DFT results

formula & space group & experiment & functional & remark & enthalpy of formation [eV/atom] \\
\hline
CsRb4Cl5 & Immm & - & PET-OMat-S (machine-learned potential) & - & -2.1 \\
tetragonal Y$_{5}$Zn & P4/mmm, #123 & - & vdW-DF3-opt1 & - & -0.1 \\
Zn4SSe3 & Cm & - & r²SCAN & - & -0.9 \\
tetragonal TiAlC & P4/nmm, #129 & - & TM & - & -0.5 \\
tetragonal ordered Zr$_{0.25}$Ti$_{0.75}$CoSi & I4mm, #107 & - & LDA & doubtful: it includes the strain energy of another functional's geometry & -0.8 \\
NaLa2AgTe4 & P2/m & - & PBEsol & - & -1.1 \\
Hg4S3Te & Amm2 & - & OFR2 & - & -0.2 \\
hexagonal MoB$_{4}$ & P6$_{3}$/mmc, #194 & - & r²SCAN & - & -0.3 \\
cubic ScIrCoGa & F$\bar{4}$3m, #216 & - & BEEF-vdW & - & -0.6 \\
trigonal Sc$_{2}$O$_{2}$S & P$\bar{3}$m1, #164 & Sc2O2S (hexagonal, P63/mmc): formation enthalpy = -1828 kJ/mol (298 K) & LDA & doubtful: it includes the strain energy of another functional's geometry & -3.4 \\
Mg2NiIr & Fm-3m & - & SCAN+rVV10 & - & -0.3 \\
TiAl5 & P6322 & - & AM05 & doubtful: it includes the strain energy of another functional's geometry & -0.2 \\
orthorhombic MnNiIrPt & Pmmm, #47 & - & PBEsol & - & -0.2 \\
tetragonal BaAuSi$_{2}$Ge & I4mm, #107 & - & HSE06 & - & -0.4 \\
cubic Laves phase MgZn$_{2}$ & - & MgZn2 (ε): formation enthalpy = -32.7 kJ/mol & PBEsol & - & -0.1 \\
orthorhombic BeCdZn$_{3}$Se$_{5}$ & Imm2, #44 & - & optPBE-vdW & - & -0.7 \\
tetragonal PdCu$_{6}$Zn & P4/mmm, #123 & - & HSE06 & doubtful: it includes the strain energy of another functional's geometry & -0.1 \\
orthorhombic V$_{3}$Al$_{4}$ & Immm, #71 & - & HSE06 & - & -0.2 \\
rhombohedral LiInTe$_{2}$ & R$\bar{3}$m, #166 & - & rSCAN & doubtful: it includes the strain energy of another functional's geometry & -0.6 \\
monoclinic SnPbGe$_{3}$Si$_{3}$ & Pm, #6 & - & r²SCAN & - & 0.2 \\
Ta2Ti & I4/mmm & - & PET-OMAD-S (machine-learned potential) & - & 0.1 \\
cubic Cu$_{3}$Sn & Pm$\bar{3}$m, #221 & Cu3Sn (ε): formation enthalpy = -31 kJ/mol, or -0.081 eV/atom (298 K) & TPSS & - & 0.0 \\
cubic Li$_{3}$VSe$_{4}$ & P$\bar{4}$3m, #215 & - & rSCAN & doubtful: it includes the strain energy of another functional's geometry & -1.1 \\
hexagonal Cu$_{3}$InSb & P$\bar{6}$m2, #187 & - & PBEsol & - & 0.1 \\